Compound  Symmetry  Case  Method  Result  expt.
Pb2AgPdCa  No. 119  -  r²SCAN  density 8.626 g/cm³; mean distance to the nearest neighbour 2.931 Å; lattice constant a 4.688 Å; lattice constant c 11.72 Å; mean distance from the Pb site to its 5 nearest neighbours 2.797 Å  -
ordered PbS0.25Te0.75  No. 160  -  PBEsol  density 7.977 g/cm³; mean distance to the nearest neighbour 2.972 Å; lattice constant a 8.978 Å; lattice constant c 11.13 Å; mean distance from the Pb site to its first shell of neighbours 3.051 Å  -
Bi2Pb2S5  No. 164  ordered, space group P-3m1, 0% unlike pairs  rev-vdW-DF2  density 7.139 g/cm³; mean distance to the nearest neighbour 2.831 Å; lattice constant a 4.188 Å; lattice constant c 30.40 Å  Bi2Pb2S5 (cosalite, Pnma): density = 6.5 g/cm³ (printed as specific gravity)
AuCa2P  No. 63  -  r²SCAN  density 4.806 g/cm³; mean distance to the nearest neighbour 2.859 Å; lattice constant a 4.080 Å; lattice constant b 19.14 Å; lattice constant c 5.452 Å; mean distance from the P site to its 6 nearest neighbours 2.817 Å  -
ZrW2S5Te  No. 156  -  r2SCAN+D3(BJ)  density 6.749 g/cm³; mean distance to the nearest neighbour 2.498 Å; lattice constant a 3.352 Å; lattice constant c 18.88 Å; mean distance from the Zr site to its 6 nearest neighbours 2.525 Å  -
Mg  Im-3m  -  PBEsol  density 1.803 g/cm³; mean distance to the nearest neighbour 3.075 Å; lattice constant a 3.551 Å; mean distance from the Mg site to its 8 nearest neighbours 3.075 Å  Mg (P63/mmc): density = 1746 kg/m³ (293 K)
C6H4BClF3AsO2  C2/c  -  r2SCAN+D3(BJ)  density 1.959 g/cm³; mean distance to the nearest neighbour 1.261 Å; lattice constant a 23.49 Å; lattice constant b 8.719 Å; lattice constant c 9.485 Å; β of the conventional cell 92.03 °  -
MoCu2Se4  No. 40  -  r2SCAN+rVV10  density 6.460 g/cm³; mean distance to the nearest neighbour 2.391 Å; lattice constant a 6.936 Å; lattice constant b 8.159 Å; lattice constant c 9.793 Å  -